First-principles data

## Hf3B4Bi (P-6m2, No. 187)
r²SCAN results
net magnetization: 0.00 Bohr magnetons per atom